Calculated properties

Calculations on Mg3Au2Ag (space group P4/mmm) (on the lattice of Mg3Ir2Ag) with DFT-HSE06 yield an average DOS within approximately ±0.2 eV of the Fermi level of 0.221 states/eV per atom.

With DFT-PBEsol, we obtain for AuGa₃Sc₂ (space group P3m1, #156) an average DOS within approximately ±0.2 eV of the Fermi level of 0.281 states/eV per atom.